First-principles data

tetragonal Cr2RhAu5 [No. 139]
functional: r2SCAN
lowest zone-centre optic mode frequency (negative when imaginary): 60.86 1/cm